First-principles data

| Formula | Case | Method | Mean Bader charge of Mg [e] | Mean Bader charge of Hf [e] | Mean Bader charge of Mo [e] | Mean Bader charge of O [e] |
|---|---|---|---|---|---|---|
| tetragonal P42/nmc HfO$_{2}$ with Mg and Mo substituting 3.12% and 3.12% of the cations, respectively | fully relaxed, single Hf$_{30}$MgMoO$_{64}$ SQS | r²SCAN+rVV10 | 1.77 | 2.74 | 2.81 | -1.35 |